- Ac2CaO6Pb [P21/c, No. 14]: r2SCAN average Bader charge of Ca 1.56 e, average Bader charge of Pb 2.07 e, average Bader charge of Ac 2.27 e, average Bader charge of O -1.36 e